Simulation summary

With r2SCAN+rVV10, we obtain for single Bi atom on freestanding 1H-MoSe$_2$ monolayer with one Se vacancy in the top Se layer (remark: not checked against measurements; the saddle is unconfirmed) a crossing barrier from the upper face to the lower face, with the landed adatom as initial state of 6.97 eV and a through-layer migration barrier for an atom landing on the lower face, relative to its landing site of 4.16 eV.

Calculations on one Cs atom on free-standing graphene with a six-atom hole (one ring) whose 6 rim atoms each carry one F with HSE06+rVV10 on r2SCAN+rVV10 geometries (remark: not checked against measurements) yield a barrier to cross the sheet from its landing position of 3.54 eV.

With RPBE on r2SCAN+rVV10 geometries, we obtain for one W adatom on unsupported graphene with one missing C atom, under 6% biaxial tension (remark: not checked against measurements; leaving the opening costs more) a barrier to cross the sheet from its landing position of 1.86 eV.

Calculations on lone molybdenum adatom on suspended monolayer 1H-WS$_2$ with one W vacancy and its entire first S coordination shell of six atoms also vacant with RPBE on r2SCAN+rVV10 geometries (remark: not checked against measurements; the empty opening is metastable; assumes that the spin changes freely; leaving the opening costs more) yield a barrier to cross the sheet from its landing position of 0.42 eV.

With RPBE-D3(0) on r2SCAN+rVV10 geometries, we obtain for O/h-BN (one atom on a pristine free-standing monolayer) (remark: r2SCAN+rVV10 missed the one such barrier measured; bonds of the sheet break open; the atom probably desorbs more easily than it passes; partly strain, at r2SCAN+rVV10's lattice constant) an E$_a$ for sheet penetration from the landing site of 3.59 eV.

Calculations on single Rh atom on freestanding 1H-TaS$_2$ monolayer with one S vacancy in the top S layer with rev-vdW-DF2 (remark: not checked against measurements) yield a crossing barrier from the upper face to the lower face, with the landed adatom as initial state of 2.06 eV and a through-layer migration barrier for an atom landing on the lower face, relative to its landing site of 2.10 eV.

Calculations on one Cr atom on free-standing monolayer h-BN with a 21.8° tilt boundary of pentagons and heptagons, with N-N bonds with rev-vdW-DF2 on r2SCAN+rVV10 geometries (remark: not checked against measurements; a trap on the path costs more to leave; from below, a trap on the path costs more to leave) yield a crossing barrier from the upper face to the lower face, with the landed adatom as initial state of 1.07 eV and a through-layer migration barrier for an atom landing on the lower face, relative to its landing site of 1.05 eV.

With rev-vdW-DF2 on r2SCAN+rVV10 geometries, we obtain for single magnesium adatom on suspended monolayer MoTe$_2$ (1H polytype) without defects (remark: not checked against measurements) a barrier to cross the sheet from its landing position of 2.42 eV.

With r2SCAN+rVV10, we obtain for one Hf atom on free-standing monolayer h-BN with a four-atom hole (one B and its three neighbours) (remark: not checked against measurements; the atom falls into the opening, which then holds it; leaving the opening costs more) a barrier to cross the sheet from its landing position of 0.00 eV.

Calculations on one Cr atom on a free-standing octahedral (1T) PtS$_2$ monolayer missing one S atom from its upper face with rev-vdW-DF2 on r2SCAN+rVV10 geometries (remark: not checked against measurements; from below, a trap on the path costs more to leave; assumes that the spin changes freely) yield a crossing barrier from the upper face to the lower face, with the landed adatom as initial state of 1.81 eV and a through-layer migration barrier for an atom landing on the lower face, relative to its landing site of 1.60 eV.

With rev-vdW-DF2 on r2SCAN+rVV10 geometries, we obtain for one Ti atom on free-standing monolayer 1H-MoS2 with one S vacancy in the upper face (remark: not checked against measurements; the top is a crossing of two electronic states; assumes that the spin changes freely) a crossing barrier from the upper face to the lower face, with the landed adatom as initial state of 4.77 eV and a through-layer migration barrier for an atom landing on the lower face, relative to its landing site of 2.36 eV.

Calculations on one Rh atom on free-standing monolayer 1H-MoS2 with Nb in place of one Mo with r2SCAN+rVV10 (remark: not checked against measurements; assumes that the spin changes freely) yield a barrier to cross the sheet from its landing position of 4.10 eV.

Calculations on one Ti atom on suspended single-layer 1T-TiS$_2$ with a closest-spaced pair of V_S, one per face with r2SCAN+rVV10 (remark: not checked against measurements; the empty opening is metastable; a trap on the path costs more to leave) yield a barrier to cross the sheet from its landing position of 0.71 eV.

With r2SCAN+rVV10, we obtain for Fe adatom on free-standing 1H-WS$_2$ monolayer with a W monovacancy (remark: not checked against measurements; the atom falls into the opening, which then holds it; leaving the opening costs more) a barrier to cross the sheet from its landing position of 0.00 eV.

With HSE06+rVV10 on r2SCAN+rVV10 geometries, we obtain for single hafnium adatom on suspended monolayer MoTe$_2$ (1H polytype) without defects (remark: not checked against measurements; the top is a crossing of two electronic states; a trap on the path costs more to leave; assumes that the spin changes freely) a barrier to cross the sheet from its landing position of 0.37 eV.

With r2SCAN+rVV10, we obtain for one Li atom on free-standing monolayer 1H-MoS2 with one S vacancy in the upper face (remark: not checked against measurements; assumes that the spin changes freely) a crossing barrier from the upper face to the lower face, with the landed adatom as initial state of 4.92 eV and a through-layer migration barrier for an atom landing on the lower face, relative to its landing site of 4.85 eV.